First-principles data

Crystal, Symmetry, Case, Method, Valence band maximum below the vacuum level [eV]
Mg2Ga2Se4S, P-3m1, (0001) surface, r2SCAN+rVV10, 5.30